According to r²SCAN, mode I cleavage on (110) in Si (Fd-3m, cubic) (cut across the 1.92 Å interlayer gap) has a normal traction T$_n$ at rigid opening δ = 1.05 Å of 23.6 GPa, a normal traction T$_n$ at rigid opening δ = 1.4 Å of 18.4 GPa, a normal traction T$_n$ at rigid opening δ = 1.9 Å of 7.13 GPa, a normal traction T$_n$ at rigid opening δ = 2.6 Å of 1.71 GPa and a normal traction T$_n$ at rigid opening δ = 3.6 Å of 0.28 GPa. At the r²SCAN level, cleavage on the (310) plane of NiAl (Pm-3m) (cut between atomic planes 0.90 Å apart, with Ni and Al outermost on both sides) (remark: r2SCAN probably overstates the clean faces' magnetism) shows a normal traction T$_n$ at rigid opening δ = 1.05 Å of 25.2 GPa, a normal traction T$_n$ at rigid opening δ = 1.4 Å of 19.7 GPa, a normal traction T$_n$ at rigid opening δ = 1.9 Å of 12.3 GPa, a normal traction T$_n$ at rigid opening δ = 2.6 Å of 5.33 GPa and a normal traction T$_n$ at rigid opening δ = 3.6 Å of 1.76 GPa.